Task: estimate the r²SCAN+rVV10 result for monoclinic (C2H3N)2(Br2) [C2/m].
Answer: magnetization M 0.00 μB per atom